DFT results

At the HSE level, K2LiAs (R3m, #160) (in the K2LiP lattice) (remark: doubtful: it relaxed to a cell whose proportions differ from the given one's by over 8%) shows a theoretical band gap of 0.47 eV.

According to revPBE0, Cd2Hg2ZnS5 (Cm, #8) has a theoretical band gap of 2.15 eV.

At the HSE level, CuHg2GaTe4 (I-4) shows a theoretical band gap of 0.57 eV.

According to HSE, MgZn7S6O2 (P3m1, #156) has a theoretical band gap of 2.75 eV.

According to HSE, Li2AlGaS3Se (P1, #1) has a theoretical band gap of 4.32 eV.

According to TPSSh, half-Heusler ScRhTe (biaxially strained by +1.5% in the (001) plane) has a theoretical band gap of 0.84 eV.

According to optB86b-vdW, Ba2AgO2F (R-3m, #166) has a theoretical band gap of 2.70 eV.

According to DD-r²SCANH, Ag2Ga2GeO6 (C2/m, #12) (external pressure of 9 GPa) has a theoretical band gap of 3.65 eV.

At the HSE level, MgSc2O4 (Fd-3m) shows a theoretical band gap of 5.69 eV.

According to HSE, FrRb2Ag3Bi2 (R-3m, #166) has a theoretical band gap of 1.40 eV.

At the HSE level, Ta7Mo (Cmmm, #65) (biaxially strained by -1.6% in the (010) plane) shows a theoretical band gap of 0.00 eV.

At the HSE level, NaInSnF6 (P312) (+1% biaxial strain in the (0001) plane) shows a theoretical band gap of 4.45 eV.